{"compound": "Y4RhAl", "space_group": "F-43m", "system": "(100) surface, ending in 2 Al over Y", "method": "r²SCAN", "work function [eV]": 3.48}
{"compound": "LaPdAs(10-10) surface", "space_group": "P63/mmc, No. 194", "system": "PdAs termination above 2 La", "method": "r²SCAN", "work function [eV]": 4.01}